Calculated properties

When an O atom (bonded to 2 In and 1 Zn at 1.93 to 2.08 Å) in a-InGaZnO4 (cooling rate 270 K/ps) (defect-free, melt-quenched sample 6) is calculated with r²SCAN with semicore states (remark: such values missed their lab check; a learned potential made the glass), the C_Q(¹⁷O) is 4.89 MHz.